Computed values

1. amorphous indium gallium oxide with an atomic In:Ga ratio of 1:2, O atom (bonded to 1 In and 2 Ga; 2.75 Å from the defect) at an O vacancy holding two H (charge +2; as one H on metal and a hydroxyl; the missing O was bonded to 3 Ga; nearest metals Ga at 1.8 Å, Ga at 2.3 Å, Ga at 2.7 Å, Ga at 3.0 Å and Ga at 3.0 Å): DFT (r2SCAN) (remark: such values missed their lab check; a learned potential made the glass) C_Q(¹⁷O) 5.33 MHz, quadrupole asymmetry parameter η 0.36
2. amorphous indium gallium oxide with an atomic In:Ga ratio of 1:1, O atom (bonded to 2 In and 1 Ga; 2.88 Å from the defect) at an O vacancy holding two H (charge 0; as two H on metals; the missing O was bonded to 2 In and 2 Ga; nearest metals Ga at 2.2 Å, Ga at 2.2 Å, In at 2.3 Å, In at 2.8 Å and In at 3.4 Å): HSE06 on r²SCAN geometries (remark: such values missed their lab check; a learned potential made the glass) C_Q(¹⁷O) 6.43 MHz
3. amorphous indium gallium oxide with an atomic In:Ga ratio of 2:1, O atom (bonded to 3 In and 1 Ga; 2.69 Å from the defect) at an O vacancy holding one H (charge -1; as H on metal; the missing O was bonded to 2 In and 2 Ga; nearest metals In at 1.9 Å, Ga at 2.1 Å, In at 2.2 Å, Ga at 2.3 Å and Ga at 3.4 Å): LAK on r²SCAN geometries (remark: such values missed their lab check; a learned potential made the glass; it may ionize in a larger cell; metals trap two of the electrons, and in HSE06 such forms are almost never as stable as charge +1; includes a lasting rearrangement of the glass) C_Q(¹⁷O) 1.43 MHz
4. amorphous InGaZnO4 (cooled at 3 K/ps), O atom (bonded to 2 In and 1 Ga at 1.81 to 2.20 Å), defect-free, quenched sample 6: LAK on r²SCAN geometries (remark: such values missed their lab check; a learned potential made the glass) C_Q(¹⁷O) 5.05 MHz
5. amorphous indium zinc oxide with an atomic In:Zn ratio of 2:1, O atom (bonded to 3 In and 1 Zn; 3.80 Å from the defect) at an O vacancy with one H 2.5 Å away (charge -1; as H on metal; the missing O was bonded to 4 In; the metals nearest to the vacant site are In at 1.6 Å, In at 1.9 Å, In at 2.4 Å, In at 2.6 Å and Zn at 3.6 Å): LAK on r²SCAN geometries (remark: such values missed their lab check; a learned potential made the glass; it may ionize in a larger cell; metals trap two of the electrons, and in HSE06 such forms are almost never as stable as charge +1; the sign means little, as η is near 1) C_Q(¹⁷O) -2.45 MHz
6. amorphous indium gallium oxide with an atomic In:Ga ratio of 1:5, O atom (bonded to 1 In and 2 Ga at 1.82 to 2.08 Å) (the higher in coupling of 2 such), pristine, quenched model 5: LAK on r²SCAN geometries (remark: such values missed their lab check; a learned potential made the glass) C_Q(¹⁷O) 4.85 MHz
7. amorphous gallium zinc oxide with an atomic Ga:Zn ratio of 5:1, O atom (bonded to 3 Ga at 1.84 to 1.89 Å), pristine, quenched model 5: r²SCAN with semicore states (remark: such values missed their lab check; a learned potential made the glass) C_Q(¹⁷O) 4.86 MHz
8. amorphous gallium zinc oxide with an atomic Ga:Zn ratio of 1:1, O atom (bonded to 2 Ga and 1 Zn; 3.04 Å from the defect) at an O vacancy (charge 0; the missing O was bonded to 1 Ga and 2 Zn; nearest metals Ga at 1.5 Å, Zn at 1.6 Å, Zn at 1.8 Å, Zn at 2.9 Å and Zn at 3.8 Å): HSE06 on r²SCAN geometries (remark: such values missed their lab check; a learned potential made the glass) C_Q(¹⁷O) 5.04 MHz
9. amorphous phase of In-Ga-Zn-O with 2:1:1 cation stoichiometry, O atom (bonded to 3 In; to 4 In without the defect; 1.91 Å from the defect) at interstitial H (charge -1; as a hydroxyl; nearest metals In at 2.4 Å, Ga at 2.5 Å, In at 2.8 Å, In at 2.8 Å and In at 3.2 Å): HSE06 on r²SCAN geometries (remark: such values missed their lab check; a learned potential made the glass; it may ionize in a larger cell; metals trap two of the electrons, and in HSE06 such forms are almost never as stable as charge +1; includes a lasting rearrangement of the glass) C_Q(¹⁷O) 2.25 MHz
10. amorphous phase of In-Ga-Zn-O with 2:3:1 cation stoichiometry, O atom (bonded to 1 In and 2 Ga; 3.96 Å from the defect) at an O vacancy holding one H (charge -1; as H on metal; the missing O was bonded to 1 In, 1 Ga and 2 Zn; nearest metals Zn at 1.8 Å, Zn at 1.9 Å, Ga at 2.1 Å, In at 2.4 Å and In at 3.4 Å): LAK on r²SCAN geometries (remark: such values missed their lab check; a learned potential made the glass; metals trap two of the electrons, and in HSE06 such forms are almost never as stable as charge +1) C_Q(¹⁷O) 5.22 MHz
11. amorphous phase of In-Ga-Zn-O with 3:1:1 cation stoichiometry, O atom (bonded to 3 In; 3.78 Å from the defect) at an O vacancy (charge 0; the missing O was bonded to 2 In and 2 Zn; nearest metals Zn at 1.4 Å, Zn at 1.5 Å, In at 2.4 Å, In at 2.6 Å and Zn at 3.6 Å): HSE06 on r²SCAN geometries (remark: such values missed their lab check; a learned potential made the glass) C_Q(¹⁷O) 6.51 MHz
12. amorphous Ga2O3, O atom (bonded to 3 Ga; 2.25 Å from the defect) at an O vacancy (charge +2; the missing O was bonded to 3 Ga; nearest metals Ga at 1.9 Å, Ga at 2.2 Å, Ga at 2.9 Å, Ga at 3.0 Å and Ga at 3.2 Å): HSE06 on r²SCAN geometries (remark: such values missed their lab check; a learned potential made the glass; includes a lasting rearrangement of the glass) C_Q(¹⁷O) 6.05 MHz
13. amorphous In-Ga-Zn oxide (In:Ga:Zn = 3:2:1), O atom (bonded to 2 In and 1 Ga; 3.61 Å from the defect) at interstitial H (charge -1; as H on metal; nearest metals Zn at 1.8 Å, In at 1.8 Å, In at 2.7 Å, Zn at 3.3 Å and Zn at 3.3 Å): HSE06 on r²SCAN geometries (remark: such values missed their lab check; a learned potential made the glass; usually not the lowest form at this charge) C_Q(¹⁷O) 5.60 MHz
14. amorphous indium gallium oxide with an atomic In:Ga ratio of 3:1, O atom (bonded to 1 In and 2 Ga; 2.56 Å from the defect) at an O vacancy (charge 0; the missing O was bonded to 2 In and 2 Ga; nearest metals Ga at 1.7 Å, In at 2.3 Å, Ga at 2.4 Å, In at 2.5 Å and Ga at 3.5 Å): DFT (r2SCAN) (remark: such values missed their lab check; a learned potential made the glass; the structure isn't a minimum in HSE06; it may ionize in a larger cell; the sign means little, as η is near 1) C_Q(¹⁷O) -4.84 MHz, quadrupole asymmetry parameter η 0.97
15. amorphous In-Ga-Zn oxide (In:Ga:Zn = 5:1:6), O atom (bonded to 2 In and 2 Zn; to 2 In and 1 Zn without the defect; 2.75 Å from the defect) at an O vacancy holding one H (charge -1; as H on metal; the missing O was bonded to 2 In and 2 Zn; nearest metals Zn at 2.0 Å, In at 2.0 Å, Zn at 2.2 Å, In at 2.4 Å and Zn at 3.1 Å): LAK on r²SCAN geometries (remark: such values missed their lab check; a learned potential made the glass; it may ionize in a larger cell; metals trap two of the electrons, and in HSE06 such forms are almost never as stable as charge +1) C_Q(¹⁷O) 3.11 MHz
16. amorphous phase of In-Ga-Zn-O with 10:1:1 cation stoichiometry, O atom (bonded to 3 In; 3.28 Å from the defect) at an O vacancy holding one H (charge +1; as H on metal; the missing O was bonded to 4 In; nearest metals In at 2.0 Å, In at 2.5 Å, In at 2.6 Å, In at 3.4 Å and In at 4.2 Å): HSE06 on r²SCAN geometries (remark: such values missed their lab check; a learned potential made the glass) C_Q(¹⁷O) 4.58 MHz